We ran RPBE on rescaled r²SCAN geometries on a single N atom inserted into amorphous WSi₂ (in one cell, at the most stable site, with nearby atoms Si 1.72, Si 1.74, Si 1.76 Å away, without zero-point energy) (remark: not checked against measurements; a learned potential made the glass) and found that its ΔE_sol per atom from N₂(g) at the lowest-energy site is -0.51 eV.

When a single O atom inserted into amorphous Mo₂C (in one cell, at the most stable site, with nearby atoms Mo 2.03, Mo 2.05, Mo 2.09, Mo 2.10 Å away, without zero-point energy) is calculated with DFT (r2SCAN) (remark: not checked against measurements; a learned potential made the glass), the solution energy E_sol at the lowest-energy site (per atom, referenced to triplet O₂ gas) is -2.71 eV.

When an extra O atom in amorphous Al60Ti40 (in one cell, at the most stable site, with nearby atoms Ti 1.95, Ti 1.99, Ti 2.08, Ti 2.14, Ti 2.20 Å away, without zero-point energy) is calculated with PBEsol on rescaled r²SCAN geometries (remark: not checked against measurements; a learned potential made the glass), the solution energy E_sol at the lowest-energy site (per atom, referenced to triplet O₂ gas) is -5.02 eV.

We ran DFT (r2SCAN) on a single O atom inserted into amorphous TaC (in one cell, at the most stable site, with nearby atoms Ta 1.98, Ta 2.12, Ta 2.25 Å away, without zero-point energy) (remark: not checked against measurements; the glass itself settled at a site, which makes this unsure; a most stable site has a host atom moved to another place, and a lower one may have been missed; a learned potential made the glass) and found that its solution energy E_sol at the lowest-energy site (per atom, referenced to triplet O₂ gas) is -4.41 eV.

We ran RPBE on rescaled r²SCAN geometries on a single Cl atom inserted into amorphous TaN (mean over cells, without zero-point energy) (remark: not checked against measurements; a most stable site has a host atom moved to another place, and a lower one may have been missed; the glass itself settled at a site, which makes this unsure; a learned potential made the glass) and found that its ΔE_sol per atom from Cl₂(g) at the lowest-energy site is -0.18 eV.

We ran PBEsol on rescaled r²SCAN geometries on a single O atom inserted into amorphous Ta₄N (in one cell, at the most stable site, with nearby atoms Ta 2.11, Ta 2.12, Ta 2.14, Ta 2.16, Ta 2.20 Å away, without zero-point energy) (remark: not checked against measurements; a learned potential made the glass) and found that its solution energy E_sol at the lowest-energy site (per atom, referenced to triplet O₂ gas) is -4.29 eV.

When a single O atom inserted into amorphous W₄N (in one cell, at the most stable site, with nearby atoms W 2.08, W 2.09, W 2.14, W 2.14 Å away, without zero-point energy) is calculated with PBEsol on rescaled r²SCAN geometries (remark: not checked against measurements; the glass itself settled at a site, which makes this unsure; a most stable site has a host atom moved to another place, and a lower one may have been missed; a learned potential made the glass), the solution energy E_sol at the lowest-energy site (per atom, referenced to triplet O₂ gas) is -3.08 eV.

We ran DFT (r2SCAN) on a single Cl atom inserted into amorphous WSi₂ (mean over cells, without zero-point energy) (remark: not checked against measurements; the glass itself settled at a site, which makes this unsure; a site's energy may be too low, if the glass itself settled; a most stable site has a host atom moved to another place, and a lower one may have been missed; a learned potential made the glass) and found that its ΔE_sol per atom from Cl₂(g) at the lowest-energy site is 0.71 eV.

When a single N atom inserted into amorphous Ti₃₇Al₂₇C₃₆ (in one cell, at the most stable site, with nearby atoms Al 1.92, Al 1.93, Ti 2.13, Ti 2.15, Ti 2.20 Å away, without zero-point energy) is calculated with RPBE on rescaled r²SCAN geometries (remark: not checked against measurements; a learned potential made the glass), the ΔE_sol per atom from N₂(g) at the lowest-energy site is -1.11 eV.

We ran PBEsol on rescaled r²SCAN geometries on an extra N atom in amorphous Ru50Ta50 (in one cell, at the most stable site, with nearby atoms Ta 2.09, Ta 2.12, Ta 2.13, Ta 2.15, Ru 2.16, Ru 2.40 Å away, without zero-point energy) (remark: not checked against measurements; a learned potential made the glass) and found that its ΔE_sol per atom from N₂(g) at the lowest-energy site is -2.01 eV.

We ran RPBE on rescaled r²SCAN geometries on a single O atom inserted into amorphous WSi₂ (in one cell, at the most stable site, with nearby atoms Si 1.76, Si 1.77, Si 1.77 Å away, without zero-point energy) (remark: not checked against measurements; a learned potential made the glass) and found that its solution energy E_sol at the lowest-energy site (per atom, referenced to triplet O₂ gas) is -2.78 eV.

We ran RPBE on rescaled r²SCAN geometries on an extra O atom in amorphous W36Si14N50 (in one cell, at the most stable site, with nearby atoms Si 1.63, W 2.02, W 2.21 Å away, without zero-point energy) (remark: not checked against measurements; a learned potential made the glass) and found that its solution energy E_sol at the lowest-energy site (per atom, referenced to triplet O₂ gas) is -3.60 eV.

When an extra H atom in amorphous Ti42Si8N50 (in one cell, at the most stable site, with nearby atoms Si 1.50, Ti 2.19, N 2.40 Å away, without zero-point energy) is calculated with PBEsol on rescaled r²SCAN geometries (remark: not checked against measurements; the glass itself settled at a site, which makes this unsure; a learned potential made the glass), the ΔE_sol per atom from H₂(g) at the lowest-energy site is -0.78 eV.

When a single H atom inserted into amorphous Ta₂N (in one cell, at the most stable site, with nearby atoms Ta 1.96, Ta 1.97, Ta 2.02 Å away, without zero-point energy) is calculated with DFT (r2SCAN) (remark: not checked against measurements; a learned potential made the glass), the ΔE_sol per atom from H₂(g) at the lowest-energy site is -0.49 eV.

When an extra H atom in amorphous Ta4N5 (in one cell, at the most stable site, with nearby atoms Ta 1.89, Ta 1.89, Ta 2.02, N 2.12 Å away, without zero-point energy) is calculated with PBEsol on rescaled r²SCAN geometries (remark: not checked against measurements; a learned potential made the glass), the ΔE_sol per atom from H₂(g) at the lowest-energy site is -0.60 eV.

When a single N atom inserted into amorphous Ta₃₆Si₁₄N₅₀ (in one cell, at the most stable site, with nearby atoms Si 1.74, Si 1.79, Ta 2.16, Ta 2.18 Å away, without zero-point energy) is calculated with PBEsol on rescaled r²SCAN geometries (remark: not checked against measurements; a cell of the glass isn't fully settled; a learned potential made the glass), the ΔE_sol per atom from N₂(g) at the lowest-energy site is -1.80 eV.